DFT results

We ran r²SCAN+rVV10 on an O atom (in C3HCoNO4; bonded to N, and to Si of the surface) of reacted Co(CO)3(NO) (turned into C3HCoNO4 (with H from the slab, on Si)) on Si(100)-(2×1) with every dimer capped by one OH and one H, the OH groups aligned on one side of the row (adsorbate coverage of 0.85 per nm²) (remark: the surface is metastable, as it has a lower form; other products may be lower) and found that its length of the O–N bond is 1.43 angstrom, its d(O–Si_surf) is 1.70 angstrom and its z − z(top heavy atom of the adsorbate-free surface) is -0.3 angstrom.